[r2SCAN] Ge2O5Sr (P-1): volume = 12.0 Å³/atom
[r2SCAN] MoRh (P4/mmm): volume = 14.5 Å³/atom
[PET-OMat-S (machine-learned potential)] Co2FeNi2Pt5 (P2/m): volume = 13.3 Å³/atom
[TM] AgCaCu4 (I-4m2): volume = 14.7 Å³/atom
[r2SCAN] Al5NiRu4 (P4/mmm): volume = 13.0 Å³/atom
[rVV10] ordered ZrS1.75Se0.25 (Cm): volume = 23.5 Å³/atom
[PET-MAD-S 1.6 (machine-learned potential)] BeMgTe4Zn2 (Pm): volume = 28.2 Å³/atom
[r2SCAN+D3(BJ)] VS2H (R3m): volume = 13.0 Å³/atom
[r2SCAN] Mo6Nb3Si4V3 (P1): volume = 14.6 Å³/atom
[MEAM (force field)] Co8Cu (I4/mmm): volume = 11.2 Å³/atom
[PBEsol] Br6GeTlY (P312): volume = 34.7 Å³/atom
[r2SCAN+rVV10] Cd2GeSiP4 (I-4): volume = 21.7 Å³/atom